Cd4OS3 (space group Pmn2_1); r2SCAN; elastic modulus c44 15.0 GPa; elastic modulus c55 15.3 GPa; elastic modulus c66 15.1 GPa
Na6CaCl8 (space group Fm-3m); r2SCAN; elastic modulus c11 45.7 GPa; elastic modulus c12 10.4 GPa; elastic modulus c44 12.1 GPa